Simulation summary

CuMg$_{30}$MnO$_{32}$ in P4/mmm
functional: r2SCAN+U
3d-projected electron count per Cu site in the occupied bands: 9.4
centre of gravity of the occupied Cu 3d states with respect to the top of the valence band: -2.24 eV
3d-projected electron count per Mn site in the occupied bands: 5.2
centre of gravity of the occupied Mn 3d states with respect to the top of the valence band: -3.02 eV
2p-projected electron count per O site in the occupied bands: 5.5
centre of gravity of the occupied O 2p states with respect to the top of the valence band: -3.73 eV

Ba$_2$NiSb$_2$ in Ibam
functional: r2SCAN+rVV10
5p-projected electron count per Ba site in the occupied bands: 6.0
centre of gravity of the occupied Ba 5p states with respect to the Fermi energy: -13.72 eV
3d-projected electron count per Ni site in the occupied bands: 8.9
centre of gravity of the occupied Ni 3d states with respect to the Fermi energy: -1.55 eV
5s-projected electron count per Sb site in the occupied bands: 1.8
centre of gravity of the occupied Sb 5s states with respect to the Fermi energy: -8.90 eV

ordered V$_2$Ga$_{0.5}$Al$_{0.5}$ in P4/mmm
functional: r²SCAN
3p-projected electron count per Al site in the occupied bands: 2.5
centre of gravity of the occupied Al 3p states with respect to the Fermi energy: -2.73 eV

Zr$_2$TaAl$_2$ in P4/mbm
functional: r²SCAN
4d-projected electron count per Zr site in the occupied bands: 3.2
centre of gravity of the occupied Zr 4d states with respect to the Fermi energy: -1.41 eV
5d-projected electron count per Ta site in the occupied bands: 3.8
centre of gravity of the occupied Ta 5d states with respect to the Fermi energy: -1.20 eV
3p-projected electron count per Al site in the occupied bands: 2.4
centre of gravity of the occupied Al 3p states with respect to the Fermi energy: -2.02 eV

LiMgGa$_4$ in P$\bar{6}$m2
functional: r²SCAN
4s-projected electron count per Ga site in the occupied bands: 1.1
centre of gravity of the occupied Ga 4s states with respect to the Fermi energy: -6.53 eV
4p-projected electron count per Ga site in the occupied bands: 2.5
centre of gravity of the occupied Ga 4p states with respect to the Fermi energy: -3.03 eV

Ca$_4$SiP$_4$ in P4$_2$/nmc
functional: r²SCAN
3p-projected electron count per Si site in the occupied bands: 2.6
3p-projected electron count per P site in the occupied bands: 4.6
centre of gravity of the occupied P 3p states with respect to the top of the valence band: -1.72 eV

Zr$_3$Mn$_2$Pd in P4/mmm
functional: r²SCAN
4d-projected electron count per Zr site in the occupied bands: 3.2
centre of gravity of the occupied Zr 4d states with respect to the Fermi energy: -1.94 eV
3d-projected electron count per Mn site in the occupied bands: 5.6
centre of gravity of the occupied Mn 3d states with respect to the Fermi energy: -2.77 eV
4d-projected electron count per Pd site in the occupied bands: 9.2
centre of gravity of the occupied Pd 4d states with respect to the Fermi energy: -3.70 eV

La4InSn3 in Pmm2
functional: r²SCAN
5d-projected electron count per La site in the occupied bands: 2.1
centre of gravity of the occupied La 5d states with respect to the Fermi energy: -1.58 eV
4f-projected electron count per La site in the occupied bands: 0.1
centre of gravity of the occupied La 4f states with respect to the Fermi energy: -1.35 eV
5s-projected electron count per In site in the occupied bands: 1.2
centre of gravity of the occupied In 5s states with respect to the Fermi energy: -5.35 eV

ScHf$_3$Zr$_2$N$_6$ in C2/m
functional: r²SCAN
2p-projected electron count per N site in the occupied bands: 4.2
centre of gravity of the occupied N 2p states with respect to the Fermi energy: -5.45 eV

La3NTe3 in C2/m
functional: r2SCAN+rVV10
5d-projected electron count per La site in the occupied bands: 1.7
centre of gravity of the occupied La 5d states with respect to the top of the valence band: -2.77 eV
4f-projected electron count per La site in the occupied bands: 0.2
centre of gravity of the occupied La 4f states with respect to the top of the valence band: -1.63 eV
2p-projected electron count per N site in the occupied bands: 3.8
centre of gravity of the occupied N 2p states with respect to the top of the valence band: -2.29 eV

LaSnS$_3$ in Pnma
functional: r²SCAN
5d-projected electron count per La site in the occupied bands: 1.7
4f-projected electron count per La site in the occupied bands: 0.2
centre of gravity of the occupied La 4f states with respect to the Fermi energy: -2.81 eV
5s-projected electron count per Sn site in the occupied bands: 1.5
centre of gravity of the occupied Sn 5s states with respect to the Fermi energy: -6.81 eV
5p-projected electron count per Sn site in the occupied bands: 1.8

Bi$_2$Ta$_6$O$_{19}$ in P6$_3$/mcm
functional: r²SCAN
2p-projected electron count per O site in the occupied bands: 4.9
centre of gravity of the occupied O 2p states with respect to the Fermi energy: -3.40 eV

Rb$_8$HBr$_3$Cl$_4$ in R$\bar{3}$m
functional: r2SCAN+rVV10
3p-projected electron count per Cl site in the occupied bands: 5.8
centre of gravity of the occupied Cl 3p states with respect to the top of the valence band: -2.51 eV

RaThN$_2$ in P6$_3$/mmc
functional: r²SCAN
6d-projected electron count per Th site in the occupied bands: 1.8
centre of gravity of the occupied Th 6d states with respect to the top of the valence band: -1.98 eV
5f-projected electron count per Th site in the occupied bands: 0.6
centre of gravity of the occupied Th 5f states with respect to the top of the valence band: -1.17 eV
2p-projected electron count per N site in the occupied bands: 4.2
centre of gravity of the occupied N 2p states with respect to the top of the valence band: -1.42 eV

In$_3$SbSe$_6$ in P2$_1$/m
functional: r2SCAN+rVV10
4p-projected electron count per Se site in the occupied bands: 4.5
centre of gravity of the occupied Se 4p states with respect to the top of the valence band: -2.49 eV

Na$_2$Ag$_2$ThS$_4$ in C2/m
functional: r²SCAN
4d-projected electron count per Ag site in the occupied bands: 9.8
centre of gravity of the occupied Ag 4d states with respect to the top of the valence band: -3.49 eV
6d-projected electron count per Th site in the occupied bands: 2.3
5f-projected electron count per Th site in the occupied bands: 0.7
centre of gravity of the occupied Th 5f states with respect to the top of the valence band: -1.47 eV
3p-projected electron count per S site in the occupied bands: 4.8

Na$_2$USn$_2$S$_6$ in C2/m
functional: r2SCAN+rVV10
6d-projected electron count per U site in the occupied bands: 2.9
5f-projected electron count per U site in the occupied bands: 2.7
centre of gravity of the occupied U 5f states with respect to the top of the valence band: -1.51 eV
5s-projected electron count per Sn site in the occupied bands: 1.8
centre of gravity of the occupied Sn 5s states with respect to the top of the valence band: -5.01 eV
5p-projected electron count per Sn site in the occupied bands: 1.6

Tl-2212 (Tl$_2$Ba$_2$CaCu$_2$O$_8$)
functional: r2SCAN+U
3d-projected electron count per Cu site in the occupied bands: 9.3
centre of gravity of the occupied Cu 3d states with respect to the Fermi energy: -3.84 eV
2p-projected electron count per O site in the occupied bands: 5.1
centre of gravity of the occupied O 2p states with respect to the Fermi energy: -2.63 eV

NbMnRuRh in F$\bar{4}$3m
functional: r²SCAN
4d-projected electron count per Rh site in the occupied bands: 8.3
centre of gravity of the occupied Rh 4d states with respect to the Fermi energy: -3.48 eV

LaMg$_4$Ni$_2$ in Cmmm
functional: r²SCAN
5d-projected electron count per La site in the occupied bands: 2.5
centre of gravity of the occupied La 5d states with respect to the Fermi energy: -2.07 eV
4f-projected electron count per La site in the occupied bands: 0.2
centre of gravity of the occupied La 4f states with respect to the Fermi energy: -1.43 eV
3d-projected electron count per Ni site in the occupied bands: 9.0
centre of gravity of the occupied Ni 3d states with respect to the Fermi energy: -1.67 eV

Ir$_2$PdZn$_4$ in I4/mmm
functional: r²SCAN
5d-projected electron count per Ir site in the occupied bands: 8.6
centre of gravity of the occupied Ir 5d states with respect to the Fermi energy: -2.48 eV
4d-projected electron count per Pd site in the occupied bands: 9.6
centre of gravity of the occupied Pd 4d states with respect to the Fermi energy: -3.39 eV
3d-projected electron count per Zn site in the occupied bands: 10
centre of gravity of the occupied Zn 3d states with respect to the Fermi energy: -7.16 eV

ScPd$_3$In$_2$ in P4/mmm
functional: r²SCAN
3d-projected electron count per Sc site in the occupied bands: 1.7
centre of gravity of the occupied Sc 3d states with respect to the Fermi energy: -2.51 eV
4d-projected electron count per Pd site in the occupied bands: 9.3
centre of gravity of the occupied Pd 4d states with respect to the Fermi energy: -3.39 eV
5s-projected electron count per In site in the occupied bands: 1.1
centre of gravity of the occupied In 5s states with respect to the Fermi energy: -6.43 eV

LaRhO$_3$ in Pnma
functional: r²SCAN
5d-projected electron count per La site in the occupied bands: 1.1
centre of gravity of the occupied La 5d states with respect to the top of the valence band: -4.34 eV
4f-projected electron count per La site in the occupied bands: 0.2
centre of gravity of the occupied La 4f states with respect to the top of the valence band: -3.03 eV
4d-projected electron count per Rh site in the occupied bands: 7.3
centre of gravity of the occupied Rh 4d states with respect to the top of the valence band: -2.75 eV

InBr$_2$Cl in Cm
functional: r2SCAN+rVV10
5s-projected electron count per In site in the occupied bands: 0.9
centre of gravity of the occupied In 5s states with respect to the top of the valence band: -5.55 eV
5p-projected electron count per In site in the occupied bands: 1.5
4p-projected electron count per Br site in the occupied bands: 5.3
centre of gravity of the occupied Br 4p states with respect to the top of the valence band: -1.24 eV
3p-projected electron count per Cl site in the occupied bands: 5.4